α-cristobalite SiO$_2$(101) surface with 4.9 single silanol groups per nm², band of the antisymmetric C-H stretch of CH3 bonded to N (the highest in wavenumber of 3 such; one mode per cell) at the reacting site after the step O-H* + Mo(NtBu)2(NMe2)2 → O-Mo(NtBu)2(NMe2)* + HNMe2, cell area 1.6 nm² / rev-vdW-DF2 (remark: the product may have lower forms) / average length of the bonds undergoing the stretching vibration: 1.098 Å
Si(100)-(2×1) with the dangling bond of each dimer atom saturated by H, band of the Si-N stretch of N bonded to two C and Si (mixed with the motion of the slab's own bonds; one mode per cell) at the reacting site after the step Si-H* + Hf(NEtMe)4 → Si-NEtMe* + HfH(NEtMe)3, cell area 1.2 nm² / rev-vdW-DF2 (remark: the product may have lower forms) / average length of the bonds undergoing the stretching vibration: 1.745 Å
β-Si3N4(0001) with 6.0 NH2 and 6.0 NH per nm², band of the symmetric N-H stretch of weakly hydrogen-bonded NH2 bonded to Si (2 modes per cell) at the reacting site before the step N-H* + SiMe3Cl → N-SiMe3* + HCl, 1.5 nm² cell / DFT-PBEsol / average length of the bonds undergoing the stretching vibration: 1.023 Å
hydroxylated α-Al2O3(0001), with 15.3 bridging OH per nm², band of the O-H stretch of weakly hydrogen-bonded OH bonded to two Al (mixed with the O-H stretch of hydrogen-bonded OH bonded to two Al; one mode per cell) at the reacting site before the step O-H* + O-MoF5* → (O)2MoF4* + HF (earlier: MoF6 binds at O-H and loses F as HF), 1.4 nm² cell / rev-vdW-DF2 / average length of the bonds undergoing the stretching vibration: 0.973 Å